Relaxed structures from a DFT study of the aqueous oxidation of the In-As bond of InCl2(H2O)-AsH2 (a cluster model of InAs) by H2O2; 3 further explicit waters

They can include metastable forms and fragments. Learned potentials proposed many of the starting structures.

An intermediate (1 As, 2 Cl, 12 H, 1 In and 6 O atoms, singlet), relaxed in B3LYP-D4 in a continuum of water:
22
pbc="F F F"
O 1.31 -0.258 0.107
In -0.402 0.553 1.111
Cl -2.509 1.721 1.736
Cl 0.607 0.383 3.384
As -1.595 -2.004 1.117
O -1.629 -2.828 -0.487
O 2.562 1.896 -0.763
O -1.179 0.799 -1.086
O 0.159 -1.375 -1.943
O 0.502 2.632 0.756
H 1.807 -0.823 0.718
H 0.763 -1.045 -1.207
H -3.046 -2.184 1.491
H -0.984 -3.087 1.979
H 3.43 2.006 -0.347
H 2.23 0.997 -0.465
H -2.146 0.738 -1.146
H -0.822 0.051 -1.627
H -0.978 -2.38 -1.084
H 0.711 -1.576 -2.713
H 1.306 2.538 0.168
H -0.099 3.244 0.301

An intermediate (1 As, 2 Cl, 12 H, 1 In and 6 O atoms, singlet), relaxed in B3LYP-D4 in a continuum of water:
22
pbc="F F F"
O -2.492 1.069 0.817
In 1.451 1.756 -0.557
Cl -0.09 1.175 -2.404
Cl 1.152 4.183 -0.479
As 3.621 0.43 -0.09
O 0.358 0.455 2.175
O 0.008 1.426 1.179
O -0.63 -1.815 -1.39
O 0.928 -1.769 0.865
O -2.96 -1.469 0.033
H -0.997 1.276 1
H -2.82 1.637 0.103
H 4.315 1.073 -1.288
H 4.111 1.512 0.869
H 0.548 -0.381 1.644
H -2.687 0.136 0.526
H -0.511 -2.497 -2.069
H -0.457 -0.96 -1.836
H 0.405 -1.837 0.03
H 1.844 -1.638 0.572
H -2.941 -2.074 0.791
H -2.154 -1.688 -0.492

An intermediate (1 As, 2 Cl, 12 H, 1 In and 6 O atoms, singlet), relaxed in B3LYP-D4 in a continuum of water:
22
pbc="F F F"
O -0.963 0.693 -3.332
In 0.34 -0.361 1.863
Cl 0.631 -2.78 1.96
Cl -1.898 -0.07 0.816
As 1.855 1.609 2.604
O 1.573 -1.391 -1.263
O 1.531 -0.346 -0.276
O -0.739 -0.559 4.032
O 0.978 1.745 -1.737
O -1.065 -1.625 -1.805
H -1.476 -2.48 -2.009
H 0.256 1.432 -2.343
H 1.544 2.376 1.321
H 0.695 2.261 3.354
H 0.611 -1.563 -1.451
H -0.639 0.515 -4.228
H -1.104 0.295 4.318
H -1.486 -1.18 4.075
H 1.333 0.491 -0.815
H 0.574 2.435 -1.188
H -1.495 -1.306 -0.983
H -1.058 -0.192 -2.912

An intermediate (1 As, 2 Cl, 12 H, 1 In and 6 O atoms, singlet), relaxed in B3LYP-D4 in a continuum of water:
22
pbc="F F F"
O -2.157 1.379 -0.021
In 0.658 -1.153 0.33
Cl 1.82 -3.296 0.382
Cl -1.338 -1.64 -1.119
As 1.357 1.255 0.984
O 1.14 -1.498 -3.079
O 1.702 -0.763 -1.979
O -0.575 -1.707 2.216
O -2.264 0.317 2.53
O 0.978 1.719 -2.547
H 1.628 2.225 -3.06
H -2.008 0.554 -0.52
H 1.395 0.897 2.467
H 2.839 0.945 0.788
H 0.228 -1.681 -2.755
H -1.295 1.827 -0.048
H -1.239 -0.973 2.388
H -1.089 -2.528 2.153
H 1.477 0.192 -2.204
H -1.916 0.976 3.15
H 0.905 2.193 -1.701
H -2.246 0.76 1.645

The products' complex (1 As, 2 Cl, 12 H, 1 In and 6 O atoms, singlet), relaxed in B3LYP-D4 in a continuum of water:
22
pbc="F F F"
O -1.174 2.149 -0.053
In -1.368 -0.098 -0.401
Cl -3.191 0.234 -2.03
Cl -2.825 -0.545 1.565
As 0.655 -1.808 1.823
O 0.432 -0.398 0.685
O 0.834 2.015 1.674
O 2.409 0.079 -0.983
O -1.215 -2.315 -1.077
O 0.032 0.272 -2.186
H -1.973 2.571 0.302
H -0.448 2.296 0.622
H 0.524 -1.026 3.138
H 2.185 -1.717 1.86
H 1.763 -0.175 -0.259
H 0.807 1.057 1.377
H 2.882 -0.737 -1.207
H 1.672 2.367 1.338
H -0.812 -2.867 -0.383
H -2.064 -2.74 -1.285
H -0.114 1.128 -2.619
H 0.988 0.259 -1.9

A reactant or product on its own (1 As, 2 Cl, 4 H, 1 In and 2 O atoms, singlet), relaxed in B3LYP-D4 in a continuum of water:
10
pbc="F F F"
O 0.906 -0.659 -1.357
In 0.588 0.966 0.142
Cl 1.98 0.17 1.916
Cl 1.467 2.938 -0.88
O -1.425 0.882 0.344
As -2.313 -0.545 1.053
H 1.683 -0.545 -1.933
H 0.146 -0.789 -1.952
H -1.475 -0.74 2.326
H -1.557 -1.677 0.341
